formula; space group; functional; result
NaLiY₁₄Si₁₆; Pmm2; r2SCAN; "area-weighted mean surface energy from the Wulff construction 0.57 J/m2; percentage of total facet area from the dominant form in the equilibrium morphology 65 %; flatness of the minimum-surface-energy crystal shape 3.45; elongation of the equilibrium crystal habit 1.27; ECS sphericity 0.67; formation energy at a particle size of 5 nm -0.654 eV atom⁻¹"
Ca5Pb2O8; Immm; r2SCAN; net spin moment 0.0 Bohr magnetons per atom